DFT results

We ran DFT (r2SCAN) on CsMn2SbBr2 (space group P-1) and found that its net magnetic moment is 0.00 μB/atom.
When Zr2WN4 (space group P21) is calculated with DFT (r2SCAN), the net magnetic moment is 0.00 μB/atom.
When MgSiO3 (space group P21/c) is calculated with DFT (r2SCAN), the net magnetic moment is 0.00 μB/atom.
We ran DFT (r2SCAN) on Co2Si3 (space group Pcca) and found that its net magnetic moment is 0.00 μB/atom.
When CrGe3 (space group Cmmm) is calculated with DFT (r2SCAN), the net magnetic moment is 0.01 μB/atom.
We ran DFT (r2SCAN) on MnHf2TaN5 (space group P-1) and found that its net magnetic moment is 0.00 μB/atom.
When HfAl3Si (space group P4/nmm) is calculated with DFT (r2SCAN), the net magnetic moment is 0.00 μB/atom.
When Ac2Mn3O9 (space group I23) is calculated with DFT (r2SCAN), the net magnetic moment is 0.00 μB/atom.
We ran DFT (r2SCAN) on NaCuMn3Se4 (space group P-43m) and found that its net magnetic moment is 0.00 μB/atom.
We ran DFT (r2SCAN) on Lu2Ni9Al (space group Cmmm) and found that its net magnetic moment is 0.15 μB/atom.
We ran r2SCAN+rVV10 on Cd17Br32 (space group R-3m) and found that its net magnetic moment is 0.00 μB/atom.
When ThCr2Si2-type BaRh2As2 is calculated with DFT (r2SCAN), the net magnetic moment is 0.00 μB/atom.
We ran DFT (r2SCAN) on GaOsO4 (space group Cmmm) and found that its net magnetic moment is 0.00 μB/atom.
When Y2TiN2 (space group Pnma) is calculated with DFT (r2SCAN), the net magnetic moment is 0.00 μB/atom.
We ran DFT (r2SCAN) on LiFe3Co3AsP3 (space group P-6m2) and found that its net magnetic moment is 0.00 μB/atom.
We ran DFT (r2SCAN) on SnIrS4 (space group Pbcm) and found that its net magnetic moment is 0.00 μB/atom.
When HfSiF8 (space group Pca21) is calculated with r2SCAN+rVV10, the net magnetic moment is 0.00 μB/atom.
When Mg4BeSi5F30 (space group R-3) is calculated with DFT (r2SCAN), the net magnetic moment is 0.00 μB/atom.
We ran r2SCAN+rVV10 on BiIn3Te6 (space group P-31m) and found that its net magnetic moment is 0.00 μB/atom.
We ran HSE06+D3 on Mg6Sb3As (space group P3m1) and found that its net magnetic moment is 0.00 μB/atom.
When Ge2VN4 (space group P63/mmc) is calculated with DFT (r2SCAN) (remark: the magnetic order is undecided), the net magnetic moment is 0.14 μB/atom.
We ran DFT (r2SCAN) on Hf4Ta2C3N2 (space group R-3m) and found that its net magnetic moment is 0.00 μB/atom.
When YNiCoO4 (space group P21/c) is calculated with r2SCAN+U, the net magnetic moment is 0.00 μB/atom.
We ran DFT (r2SCAN) on Ba3Mn4Cd2As4 (space group I4/mmm) and found that its net magnetic moment is 0.00 μB/atom.